Computed values

1. C12H14N4S2 (P-1): HSE06 calculated band gap 3.8 eV
2. Pd (Im-3m): HSE06 calculated band gap 0.0 eV [experimental value: Pd (phase not stated): band gap = 0 eV (a metal, no gap)]
3. Na4PaNp3N8 (R-3m): HSE06 calculated band gap 1.8 eV
4. CuTl2LiS2 (Ibam): HSE06 calculated band gap 1.0 eV
5. Bi3Ba4TlO12 (C2/m): r2SCAN calculated band gap 0.0 eV
6. NiRhZnAl (F-43m): r2SCAN calculated band gap 0.0 eV
7. UK5Br8 (I-4): HSE06 calculated band gap 3.5 eV
8. Pt4BaSi12 (Im-3): r2SCAN calculated band gap 0.0 eV
9. Cu2AgZn6 (C2/m): r2SCAN calculated band gap 0.0 eV
10. ThAuCsTe3 (Cmcm): r2SCAN+rVV10 calculated band gap 1.3 eV
11. Sn2Sr2BaNa2 (R-3m): HSE06 calculated band gap 0.6 eV
12. Bi4BaO6Cl2 (I4/mmm): HSE06 calculated band gap 0.4 eV
13. Cr2VI6 (C2/m): HSE06 calculated band gap 1.6 eV
14. MgSc2Y (I4/mmm): r2SCAN calculated band gap 0.0 eV
15. MnRb2GeCl6 (Fm-3m): r2SCAN+U+rVV10 calculated band gap 2.9 eV
16. Na3AuO2 (P42/mnm): HSE06 calculated band gap 3.0 eV